Computed values

RPBE//rev-vdW-DF2 predicts that SiH2I2 adsorbed on Si-terminated tetragonal MoSi2(112) precovered with 3.6 (Cp) per nm² (supercell area of 1.65 nm²) (remark: the same calculation in rev-vdW-DF2 missed its lab check on clean surfaces; the search may have missed a lower arrangement of the layer; the clean surface's cell may differ in width) has an adsorption energy relative to that on the clean surface (positive = destabilized) of 0.09 eV.

rev-vdW-DF2 predicts that SiCl4 adsorbed on Ni/Si-terminated NiSi(111) precovered with 1.9 (EtCp) per nm² (1.54 nm² cell) (remark: this method missed its lab check on clean surfaces; the clean surface's cell may differ in width) has an adsorption energy relative to that on the clean surface (positive = destabilized) of -0.05 eV.

optB88-vdW//rev-vdW-DF2 predicts that AlH(CH3) adsorbed on the Al/Ni-terminated (110) surface of NiAl at an acetylacetonate precoverage of 2.4 nm⁻² (1.64 nm² cell, acac: acetylacetonate) (remark: the same calculation in rev-vdW-DF2 missed its lab check on clean surfaces; the clean surface's cell may differ in width) has an adsorption energy relative to that on the clean surface (positive = destabilized) of -0.51 eV.

RPBE//rev-vdW-DF2 predicts that N2H4 adsorbed on Ru(0001) precovered with 1.3 dmbd per nm² (1.59 nm² cell, dmbd: 2,3-dimethylbutadiene) (remark: the same calculation in rev-vdW-DF2 missed its lab check on clean surfaces; the clean surface's cell may differ in width) has an adsorption energy relative to that on the clean surface (positive = destabilized) of 0.27 eV.